Simulation summary

* triclinic C12H10Cl2HgN2O4 [P-1, no. 2]: r²SCAN+rVV10 electron effective mass me* (15° off the b-axis) 3.5 m_0, effective mass of conduction electrons along a direction inclined 17° to the reciprocal lattice vector a* 4.5 m_0
* monoclinic SnPO4 [C2/m, no. 12]: r2SCAN hole effective mass at 17° from the c axis 1.4 m_0, hole effective mass along the b axis 2.6 m_0, mh at 17° to the (100) plane normal 9.3 m_0
* tetragonal Ag2SeF6 [P4_2/mnm, no. 136]: r2SCAN electron band mass 1.80 m_0
* monoclinic Fe2PdBr8 [C2/m, no. 12]: r²SCAN+U+rVV10 m*_DOS (electrons) 16 m_0, electron effective density of states (Nc) at 300 K 1.6e+21 cm^-3, E(next same-spin CB) − E(lowest CB) 0.07 eV, hole effective mass 15 m_0, density of states effective mass of holes 13 m_0, valence-band effective DOS at 300 K 1.2e+21 cm^-3
* Sc11Ir4Al9 [Cmmm]: r2SCAN atomic volume 18.7 Å^3/atom
* orthorhombic Ca2Zn3Ge [Fmmm, no. 69]: r2SCAN atomic volume 20.9 Å^3/atom
* IrAsO4 [I41md]: r2SCAN mean Bader charge on iridium atoms 1.66 e, mean Bader charge on arsenic atoms 2.66 e, mean Bader charge on oxygen atoms -1.08 e
* rhombohedral Hf2InP [R3m, no. 160]: r2SCAN heat of formation -0.82 eV atom⁻¹
* monoclinic La3FeAg [C2/m, no. 12]: r2SCAN g(EF) 0.86 per eV per atom
* Fr5Rb3H8 [R-3m]: r²SCAN+rVV10 energy separation ΔE to the next valence band 0.00 eV
* rhombohedral La8Bi4SbTe3 [R-3m, no. 166]: r²SCAN+rVV10 La 5d PDOS per atom integrated over occupied states 2.0, La 4f PDOS per atom integrated over occupied states 0.2, mean energy of the filled lanthanum 4f states measured from the Fermi level -1.89 eV, Bi 6s PDOS per atom integrated over occupied states 1.6, mean energy of the filled bismuth 6s states measured from the Fermi level -10.83 eV, Bi 6p PDOS per atom integrated over occupied states 3.7
* C13H13F3N2O4S [P-1]: r²SCAN+rVV10 shifted to the HSE06 gap threshold energy for direct absorption of 1 per micrometer 3.79 eV, calculated optical absorption onset relative to Eg 0.07 eV, threshold energy for direct absorption of 10 per micrometer 3.87 eV, absorption coefficient at 589 nm from direct transitions 0.00 per μm, limiting efficiency of a 0.5-micrometre-thick solar cell based on the direct absorption spectrum 0.3 %
* orthorhombic Sc5As4Te [Immm, no. 71]: r2SCAN single-crystal elastic constant C11 164 GPa, single-crystal elastic constant C12 31.8 GPa, single-crystal elastic constant C13 66.3 GPa, single-crystal elastic constant C22 194 GPa, single-crystal elastic constant C23 31.2 GPa, single-crystal elastic constant C33 160 GPa
* Sc7GeS5 [Cmcm]: r2SCAN single-crystal elastic constant C44 48.2 GPa, single-crystal elastic constant C55 54.1 GPa, single-crystal elastic constant C66 82.6 GPa
* CoNi2Zn8 [Immm]: r2SCAN heat of formation -0.11 eV atom⁻¹
* tetragonal HfPt7Ge2 [I4/mmm, no. 139]: r2SCAN ε2^inter(3 eV) 19, ε2^inter(5 eV) 8.9
* monoclinic V2O5 [C2/m, no. 12]: r2SCAN calculated change in band gap per unit volumetric strain 3.38 eV, calculated volume deformation potential of the minimum direct band gap 2.23 eV
* monoclinic Y2PtSi2 [C2/m, no. 12]: r2SCAN net spin magnetic moment including spin–orbit interaction 0.48 μB per formula unit
* monoclinic Ti4GaSn [C2/m, no. 12]: r2SCAN (remark: metallic, and in good metals electrons carry most of the heat) κe (Wiedemann–Franz, 300 K) 23 W/(m K), Pugh's ratio B/G 1.75, longitudinal elastic wave velocity (vl) 5.99 km s⁻¹, speed of sound (transverse waves) 3.41 km s⁻¹, mean sound speed 3.79 km s⁻¹, θD 437 K, κL,min 1.1 W/(m K)
* tetragonal Li2Sc2IrPdSn2 [P-4m2, no. 115]: r2SCAN spectral width of the hyperbolic regime 0.00 eV, mean interband ε″ (800–2500 nm) 3.0
* hexagonal TiMnGa [P6_3/mmc, no. 194]: r2SCAN Ti 3d PDOS at EF (states/eV/Ti atom) 0.47, Mn 3d PDOS at EF (states/eV/Mn atom) 0.29, Ga 4s PDOS at EF (states/eV/Ga atom) 0.018, Ga 4p PDOS at EF (states/eV/Ga atom) 0.22
* tetragonal Fr2KGa9 [I-4m2, no. 119]: r²SCAN shifted to the HSE06 gap long-wavelength refractive index 5.14, high-frequency relative permittivity 26.4, refractive index at a wavelength of 589 nm 4.79, birefringence Δn at long wavelengths 0.870, optical birefringence at 589 nm 1.157, threshold energy for direct absorption of 1 per micrometer 0.72 eV
* Lu2Sn2O7 [Fd-3m]: r2SCAN Sn 5p PDOS per atom integrated over occupied states 0.9, occupied Sn 5p band center relative to the valence band maximum -3.74 eV, O 2p PDOS per atom integrated over occupied states 5.0, occupied O 2p band center relative to the valence band maximum -2.23 eV
* Mg2SnTa2O8 [C2/c]: r²SCAN with spin–orbit coupling VB spin splitting 0.00 meV, linear-in-k valence-band spin-splitting parameter 0.00 eV Å, conduction-band spin splitting Δc 0.00 meV, conduction band spin splitting parameter αc 0.00 eV Å